DFT results

1. Pt4Pd4Bi (space group I4/mmm), neutral H interstitial, 27-atom cell: GGA-PBEsol density of states within about 0.4 eV of the Fermi level 0.936 states/eV per atom
2. BaPd2Bi3 (space group R-3m), neutral H interstitial, 24-atom cell: HSE density of states within about 0.4 eV of the Fermi level 0.310 states/eV per atom